{"formula": "RbLi4F5", "sg": "Amm2", "xc": "DFT (PBE)", "ρ_calc [g/cc]": 2.83, "energy above the convex hull of competing phases [meV per atom]": 25, "crystal binding energy relative to isolated atoms [eV per atom]": 4.17}
{"formula": "monoclinic fluorosulfuryl azide", "sg": "No. 9", "xc": "r2SCAN+D4", "ρ_calc [g/cc]": 2.12, "energy above the convex hull of competing phases [meV per atom]": 348}
{"formula": "cubic EuF3Li", "sg": "No. 221", "xc": "r2SCAN meta-GGA", "ρ_calc [g/cc]": 6.43, "energy above the convex hull of competing phases [meV per atom]": 36, "crystal binding energy relative to isolated atoms [eV per atom]": 4.97}
{"formula": "orthorhombic rhodium oxyhydroxide", "sg": "No. 31", "xc": "r2SCAN meta-GGA", "ρ_calc [g/cc]": 6.87, "crystal binding energy relative to isolated atoms [eV per atom]": 4.38}
{"formula": "rhombohedral AlCu3ScTi", "sg": "No. 160", "xc": "r2SCAN meta-GGA", "ρ_calc [g/cc]": 5.82, "energy above the convex hull of competing phases [meV per atom]": 67, "crystal binding energy relative to isolated atoms [eV per atom]": 4.27, "DOS at the Fermi level [per eV per atom]": 0.73}
{"formula": "monoclinic MnNa2O6Te", "sg": "No. 14", "xc": "DFT (PBE)", "ρ_calc [g/cc]": 4.99, "energy above the convex hull of competing phases [meV per atom]": 99, "crystal binding energy relative to isolated atoms [eV per atom]": 4.11}
{"formula": "orthorhombic HfO6ReSr2", "sg": "No. 26", "xc": "r2SCAN meta-GGA", "ρ_calc [g/cc]": 8.09, "energy above the convex hull of competing phases [meV per atom]": 36, "crystal binding energy relative to isolated atoms [eV per atom]": 6.43}
{"formula": "monoclinic AgF6Tl", "sg": "No. 14", "xc": "r2SCAN meta-GGA", "ρ_calc [g/cc]": 6.25, "energy above the convex hull of competing phases [meV per atom]": 46, "crystal binding energy relative to isolated atoms [eV per atom]": 2.82}
{"formula": "Ce4U3O12", "sg": "P-3m1", "xc": "r2SCAN+U", "ρ_calc [g/cc]": 8.64, "energy above the convex hull of competing phases [meV per atom]": 18}
{"formula": "orthorhombic Li2MgS4Sn", "sg": "No. 33", "xc": "r2SCAN meta-GGA", "ρ_calc [g/cc]": 2.66, "crystal binding energy relative to isolated atoms [eV per atom]": 3.71}
{"formula": "trigonal BaMgSe6Zr2", "sg": "No. 162", "xc": "r2SCAN+rVV10", "ρ_calc [g/cc]": 4.56, "energy above the convex hull of competing phases [meV per atom]": 57, "crystal binding energy relative to isolated atoms [eV per atom]": 4.91}
{"formula": "rhombohedral tin thiohypodiphosphate", "sg": "No. 148", "xc": "r2SCAN+rVV10", "ρ_calc [g/cc]": 3.39, "energy above the convex hull of competing phases [meV per atom]": 65, "crystal binding energy relative to isolated atoms [eV per atom]": 3.61, "experiment": "Sn2P2S6 (monoclinic, first modification): density 3.54 g/cm³"}
{"formula": "tetragonal FeGeNa2S4", "sg": "No. 121", "xc": "r2SCAN meta-GGA", "ρ_calc [g/cc]": 3.10, "energy above the convex hull of competing phases [meV per atom]": 61, "crystal binding energy relative to isolated atoms [eV per atom]": 3.64}
{"formula": "hexagonal BaO11V6", "sg": "No. 194", "xc": "r2SCAN meta-GGA", "ρ_calc [g/cc]": 5.33, "energy above the convex hull of competing phases [meV per atom]": -4, "crystal binding energy relative to isolated atoms [eV per atom]": 6.17, "DOS at the Fermi level [per eV per atom]": 0.36}
{"formula": "Nb6C3Te5", "sg": "P31m", "xc": "DFT (PBE)", "ρ_calc [g/cc]": 6.57, "energy above the convex hull of competing phases [meV per atom]": 41, "crystal binding energy relative to isolated atoms [eV per atom]": 6.04, "DOS at the Fermi level [per eV per atom]": 0.25}
{"formula": "tetragonal CoIn3", "sg": "No. 136", "xc": "DFT (PBE)", "ρ_calc [g/cc]": 7.89, "energy above the convex hull of competing phases [meV per atom]": -20, "crystal binding energy relative to isolated atoms [eV per atom]": 3.01, "DOS at the Fermi level [per eV per atom]": 0.28}